hexagonal Y₅Ge₃ (P6₃/mcm), (0001)-oriented surface, a half layer of Y termination above Y₃Ge₃
functional: r2SCAN
specific surface energy: 1.19 J/m^2

orthorhombic Ba₃Pt₄Al₄ (Cmcm), (001)-oriented surface, a half layer of Ba termination above Pt
functional: r2SCAN
specific surface energy: 0.88 J/m^2

orthorhombic BaAgP₃O₉ (P2₁2₁2₁), (001)-oriented surface, O termination above O and BaO
functional: r2SCAN
specific surface energy: 0.32 J/m^2

NbSiSb (P4/nmm), (100) surface, ending in NbSiSb over NbSiSb
functional: r2SCAN
specific surface energy: 1.67 J/m^2

tetragonal AuInSe₂ (I4̄2m), (105)-oriented surface, Se termination above Au and In
functional: r2SCAN+rVV10
specific surface energy: 0.37 J/m^2

Ca4YIn5 (P4/mmm), (110) surface, ending in Ca4YIn5 over Ca4YIn5
functional: r2SCAN
specific surface energy: 0.74 J/m^2

monoclinic YCd₄O(BO₃)₃ (Cm), (010)-oriented surface, O termination above B
functional: r2SCAN
specific surface energy: 1.26 J/m^2

tetragonal Hf₅Te₄ (I4/m), (110)-oriented surface, Te termination above Hf
functional: r2SCAN
specific surface energy: 0.53 J/m^2

tetragonal Ta₂Ru (I4/mmm), (101)-oriented surface, a half layer of Ru termination above Ta
functional: r2SCAN
specific surface energy: 3.00 J/m^2

tetragonal Li₄NbO₄ (I4/m), (001)-oriented surface, Li₄NbO₄ termination above Li₄NbO₄
functional: r2SCAN
specific surface energy: 0.60 J/m^2

tetragonal ScGeO (P4/nmm), (001)-oriented surface, a half layer of Ge termination above Sc
functional: r2SCAN
specific surface energy: 1.06 J/m^2

tetragonal KPb₂Br₅ (I4/mcm), (001)-oriented surface, a half layer of K termination above 2 Br
functional: r2SCAN+rVV10
specific surface energy: 0.22 J/m^2

perovskite sodium nickel trifluoride, (001)-oriented surface, 2 F termination above F
functional: r2SCAN+U
specific surface energy: 0.79 J/m^2

Cu(OH)F (P21/c), (010) surface, ending in OH over CuF
functional: r2SCAN+rVV10
specific surface energy: 0.89 J/m^2

GeSb2Te4 (Pbam), (010) surface, ending in Te over Sb
functional: r2SCAN+rVV10
specific surface energy: 0.20 J/m^2

triclinic Cs₃InP₂ (P1̄), (110)-oriented surface, Cs termination above Cs and 2 Cs
functional: r2SCAN+rVV10
specific surface energy: 0.26 J/m^2

rhombohedral BaNi₂(AsO₄)₂ (R3̄), (011̄2)-oriented surface, O termination above Ni
functional: r2SCAN+U
specific surface energy: 0.74 J/m^2

orthorhombic CeTeCl (Pnma), (001)-oriented surface, Cl termination above Ce
functional: r2SCAN+rVV10
specific surface energy: 0.56 J/m^2

PbCrO(BO3) (Pnma), (101) surface, ending in B over Pb
functional: r2SCAN+U
specific surface energy: 0.82 J/m^2

TbNiAl2 (Cmcm), (010) surface, ending in Tb over 2 Al
functional: r2SCAN
specific surface energy: 1.42 J/m^2

monoclinic Ba₂PtZn₂ (C2/m), (001)-oriented surface, Ba termination above Zn
functional: r2SCAN
specific surface energy: 0.39 J/m^2

ThP2 (Pnma), (102) surface, ending in half a plane of P over P
functional: r2SCAN
specific surface energy: 0.72 J/m^2

orthorhombic Mg₂Au (Pnma), (210)-oriented surface, MgAu termination above Mg
functional: r2SCAN
specific surface energy: 0.87 J/m^2

orthorhombic AgPSe (Pnma), (010)-oriented surface, a half layer of AgPSe termination above AgPSe
functional: r2SCAN
specific surface energy: 0.34 J/m^2

SrRu2O8 (R-3), (10-11) surface, ending in O over RuO
functional: r2SCAN
specific surface energy: 0.22 J/m^2

Heusler ScNi₂Sn, (110)-oriented surface, ScNi₂Sn termination above ScNi₂Sn
functional: r2SCAN
specific surface energy: 1.37 J/m^2

pyrite-type magnesium ditelluride, (210)-oriented surface, a half layer of Te termination above a half layer of Mg, a half layer of Te and Te
functional: r2SCAN+rVV10
specific surface energy: 0.55 J/m^2

tetragonal Sr₅Sn₃ (I4/mcm), (112)-oriented surface, a half layer of Sr termination above Sr
functional: r2SCAN
specific surface energy: 0.58 J/m^2

LiYbCu2P2 (P-3m1), (10-10) surface, ending in half a plane of LiYb over CuP
functional: r2SCAN
specific surface energy: 1.30 J/m^2

monoclinic WO₃ (tungstia) (P2₁/c), (001)-oriented surface, O termination above WO₂
functional: r2SCAN
specific surface energy: 0.43 J/m^2

tetragonal Pt₅ZnAs (P4/mmm), (101)-oriented surface, a half layer of Pt termination above Pt and Pt
functional: r2SCAN
specific surface energy: 1.68 J/m^2

monoclinic (NH₄)₂PaF₇ (ammonium heptafluoroprotactinate(V)) (P2₁/c), (100)-oriented surface, H termination above a half layer of H₂F₂ and N
functional: r2SCAN+rVV10
specific surface energy: 0.36 J/m^2